Crystal, Method, Energy relative to hcp [meV/atom]
omega-phase Ti, MEAM (force field), 143.6